compound	space group	case	theory	calculated electronic band gap [eV]	lab value
orthorhombic NbLaS4	Fmm2, No. 42	-	r2SCAN+rVV10	0.7	-
tetragonal Al2GeS	I-42d, No. 122	-	hybrid DFT (HSE06)	1.8	-
rhombohedral In3As4F9	R-3m, No. 166	-	hybrid DFT (HSE06)	0.7	-
orthorhombic NbRuGaO6	Pnc2, No. 30	-	DFT (r2SCAN)	0.5	-
orthorhombic Si3As2Se3	Cmc21, No. 36	-	r2SCAN+rVV10	1.2	-
tetragonal GaFeMn2	-	-	DFT (r2SCAN)	0.0	-
orthorhombic OsZrB4	Pbam, No. 55	-	DFT (r2SCAN)	0.0	-
tetragonal CoSbO3	P4/nmm, No. 129	-	r2SCAN+U+rVV10	0.5	-
orthorhombic BrF3	Cmc21, No. 36	-	hybrid DFT (HSE06)	4.1	-
orthorhombic VBi2O5	Pbcn, No. 60	-	hybrid DFT (HSE06)	2.1	-
monoclinic Nb8C	P21, No. 4	-	DFT (r2SCAN)	0.0	-
SrCuC	Pmmn	-	DFT (r2SCAN)	0.0	-
NaBaB11C	Imm2	-	hybrid DFT (HSE06)	1.1	-
Al12W5O33	R-3c	-	hybrid DFT (HSE06)	3.9	-
Sr4TaP	F-43m	-	DFT (r2SCAN)	0.0	-
hexagonal GaAgS2	P63/mmc, No. 194	-	hybrid DFT (HSE06)	0.8	GaAgS2 (I-42d): band gap = 2.7 eV (300 K, thermal gap)
orthorhombic InZn2Zr2	Cmmm, No. 65	non-spin-polarized	DFT (r2SCAN)	0.0	-
monoclinic Ta3Ba2K7Se15	P21, No. 4	-	hybrid DFT (HSE06)	0.5	-
orthorhombic RuCrO4	Cmmm, No. 65	-	r2SCANh	0.0	-
trigonal Ru7C	P3m1, No. 156	-	DFT (r2SCAN)	0.0	-
tetragonal GaFe6Ge	P4/mmm, No. 123	-	DFT (r2SCAN)	0.0	-
MnAl2	P4/mmm	no spin	DFT (r2SCAN)	0.0	-
Ga2VO4	Imma	-	r2SCAN+U+rVV10	0.0	-
CsVWO6	Ima2	-	hybrid DFT (HSE06)	4.1	-